First-principles data

When wurtzite MgTe (+3% uniaxial deformation along [1-100]) is calculated with LDA (VWN), the CBM effective mass is 0.16 m₀.
When Mo4S5Se3 [Cm] is calculated with PBE+D3(BJ), the calculated band gap is 0.70 eV.
We ran PET-OMAD-S (machine-learned potential) on HfSi2O6 [C2] (+1.6% biaxial strain parallel to (001)) and found that its atomic volume is 15.9 Å³ per atom.
We ran CHGNet 0.3.0 (machine-learned potential) on ReTe2 [Pa-3] (-0.8% biaxial strain parallel to (110)) and found that its atomic volume is 23.4 Å³ per atom.